We ran MACE-MPA-0 (machine-learned potential) on Hf3Mo2WN6 (P-62m) (remark: doubtful: it relaxed to a cell whose proportions differ from the given one's by over 8%) and found that its highest zone-centre vibration of the computed cell is 477.8 cm⁻¹.

We ran GFN1-xTB (tight binding) on In3GaN4 (P-43m) and found that its highest zone-centre vibration of the computed cell is 442.4 cm⁻¹ and its energy of mixing from InN and GaN in the F-43m structure is -39.70 meV/atom.

We ran DFT-r2SCAN on SrTiO3 (R3m) and found that its highest zone-centre vibration of the computed cell is 843.9 cm⁻¹.

When double perovskite K2NaAlH6 is calculated with DFT-PBEsol, the highest zone-centre vibration of the computed cell is 1553 cm⁻¹.

When GeTiO3 (R-3) is calculated with DFT-PBEsol, the highest zone-centre vibration of the computed cell is 675.6 cm⁻¹.

We ran WC on 3C-GeC and found that its highest zone-centre vibration of the computed cell is 754.2 cm⁻¹ and its energy of mixing from Ge and C in the Fd-3m structure is 374.5 meV/atom.

When Si3Ge5 (P-43m) is calculated with GFN1-xTB (tight binding), the highest zone-centre vibration of the computed cell is 326.7 cm⁻¹ and the energy of mixing from Ge and Si in the Fd-3m structure is -46.93 meV/atom.

When AlBP2 (Cm) is calculated with DFT-PBE, the highest zone-centre vibration of the computed cell is 711.6 cm⁻¹ and the energy of mixing from BP and AlP in the P63mc structure is 166.4 meV/atom.

We ran BLYP on Be2SeS (P-4m2) and found that its highest zone-centre vibration of the computed cell is 615.7 cm⁻¹ and its energy of mixing from BeSe and BeS in the F-43m structure is 17.66 meV/atom.

We ran DFT-PBEsol on Mg3ZnS4 (Cmmm) and found that its highest zone-centre vibration of the computed cell is 350.4 cm⁻¹.

When GeBi2Te4 (I-4m2) is calculated with PET-OMAD-S (machine-learned potential), the highest zone-centre vibration of the computed cell is 109.5 cm⁻¹.

We ran DFT-PBEsol on AlGa3P4 (P-43m) and found that its highest zone-centre vibration of the computed cell is 430.1 cm⁻¹ and its energy of mixing from GaP and AlP in the F-43m structure is 3.178 meV/atom.

When LaScO3 (R-3c) is calculated with DFT-PBEsol, the highest zone-centre vibration of the computed cell is 690.2 cm⁻¹.

When Al2InGaP4 (P-42m) is calculated with GFN1-xTB (tight binding), the highest zone-centre vibration of the computed cell is 370.4 cm⁻¹.

When Zn3CdSe4 (P-43m) is calculated with DFT-PBE, the highest zone-centre vibration of the computed cell is 193.0 cm⁻¹ and the energy of mixing from CdSe and ZnSe in the F-43m structure is 12.58 meV/atom.

We ran PBE+D4 on GaAl3PSb2As (Pm) (remark: doubtful: the pseudopotential, basis or grid may have caused an error) and found that its highest zone-centre vibration of the computed cell is 408.9 cm⁻¹.

When Y2ScAlGa4N8 (C2/m) is calculated with PET-MAD-S 1.6 (machine-learned potential), the highest zone-centre vibration of the computed cell is 731.5 cm⁻¹ and the energy of mixing from YScGa2N4 and YAlGa2N4 in the R-3m structure is -0.734 meV/atom.

When zincblende CdSe is calculated with DFT (LDA), the highest zone-centre vibration of the computed cell is 192.6 cm⁻¹.

We ran r2SCAN+D3(BJ)-ATM on La3YAl4O12 (Im-3m) and found that its highest zone-centre vibration of the computed cell is 771.7 cm⁻¹.

When W3Au5 (Im-3m) is calculated with PET-OMat-S (machine-learned potential), the highest zone-centre vibration of the computed cell is 153.7 cm⁻¹.

When Cs2TiBrI4Cl (Cm) is calculated with PET-MAD-S 1.6+D3(BJ) (machine-learned potential), the highest zone-centre vibration of the computed cell is 328.2 cm⁻¹ and the energy of mixing from Cs2TiBrI5 and Cs2TiBrCl5 in the I4mm structure is 4.884 meV/atom.

When cubic perovskite PbZrO3 is calculated with DFT-PBEsol, the highest zone-centre vibration of the computed cell is 836.1 cm⁻¹.

When alpha-quartz GeO2 (P3121) is calculated with DFT-PBEsol, the highest zone-centre vibration of the computed cell is 902.2 cm⁻¹.

We ran GFN1-xTB (tight binding) on SiGe3 (Imm2) and found that its highest zone-centre vibration of the computed cell is 323.7 cm⁻¹ and its energy of mixing from Ge and Si in the P63/mmc structure is -34.85 meV/atom.

When BaSr3Te4 (Pm-3m) is calculated with DFT-PBEsol, the highest zone-centre vibration of the computed cell is 130.5 cm⁻¹ and the energy of mixing from BaTe and SrTe in the Fm-3m structure is 18.47 meV/atom.

When Al3In3WO12 (R3) is calculated with MACE-MPA-0+D3(BJ) (machine-learned potential), the highest zone-centre vibration of the computed cell is 857.6 cm⁻¹ and the energy of mixing from Al6WO12 and In6WO12 in the R-3 structure is 66.44 meV/atom.

We ran DFT-PBE on Ge5C3 (P-43m) and found that its highest zone-centre vibration of the computed cell is 585.3 cm⁻¹.

We ran SevenNet-0 (machine-learned potential) on Y7InO12 (Pm) and found that its highest zone-centre vibration of the computed cell is 603.6 cm⁻¹.

We ran PET-OMAD-S+D3(BJ) (machine-learned potential) on trigonal Se (P3121) (remark: doubtful: it relaxed to a cell whose proportions differ from the given one's by over 8%) and found that its highest zone-centre vibration of the computed cell is 226.8 cm⁻¹.

When Sr4Sb4Bi3P (I4mm) is calculated with MACE-MPA-0 (machine-learned potential), the highest zone-centre vibration of the computed cell is 303.3 cm⁻¹.

When CuAu-ordered InGaSb2 (P-4m2) is calculated with PBEsol+D3(BJ), the highest zone-centre vibration of the computed cell is 214.8 cm⁻¹ and the energy of mixing from InSb and GaSb in the F-43m structure is 14.36 meV/atom.

When LaBi3 (Pm-3m) is calculated with DFT-PBEsol, the highest zone-centre vibration of the computed cell is 103.7 cm⁻¹.